BaPdSi₂ (space group Pmmn); DFT-r2SCAN; ΔEf: -0.63 eV/atom
Sr₂AcTaN₄ (space group Pmn2₁); DFT-r2SCAN; ΔEf: -1.34 eV/atom
RbTlCl2F2 (space group Cmcm); r2SCAN+rVV10; ΔEf: -1.94 eV/atom
Sc14HfAl (space group Amm2); DFT-r2SCAN; ΔEf: 0.01 eV/atom
Al₂TeSeCl₂ (space group Cm); r2SCAN+rVV10; ΔEf: -1.22 eV/atom
Ca₁₁Au₄Sn₉ (space group Cmmm); DFT-r2SCAN; ΔEf: -0.73 eV/atom
BaPtAl₂ (space group R-3m); DFT-r2SCAN; ΔEf: -0.81 eV/atom
Fe₃OF₅ (space group Cmmm); r2SCAN+U; ΔEf: -2.37 eV/atom
SrPt₃Au₉ (space group C2/m); DFT-r2SCAN; ΔEf: -0.24 eV/atom
SrPt₂Ga₅ (space group Immm); DFT-r2SCAN; ΔEf: -0.69 eV/atom
Tl₂H₂S (space group C2/m); r2SCAN+rVV10; ΔEf: -0.20 eV/atom
Ba8Rh3Ag2 (space group C2/m); DFT-r2SCAN; ΔEf: -0.19 eV/atom